Simulation summary

Crystal  Case  Theory  Remark  C 1s XPS peak position on a binding-energy scale zeroed at the adsorbate-free surface's vacuum level and calibrated with one measured line [eV]
SiO2 (amorphous, dried, strained and exposed Si, free OH: 1.4/nm²)  C atom (in C2H5O; bonded to 3 H and C) of reacted Si(OEt)4 (split into C6H15O3Si (on O) and C2H5O (on Si)), at a coverage of 0.69/nm²  PBEsol ΔSCF on r2SCAN+rVV10 geometries  its lab check passed, but had no case like this; one small patch, and a learned potential made the glass; the surface is metastable, as it has a lower form; other products may be lower  290.58